formula & space group & theory & CBM effective mass [m_0] \\
\hline
PbSnTl2Te3 & Cm, monoclinic & HSE06 & 0.17 \\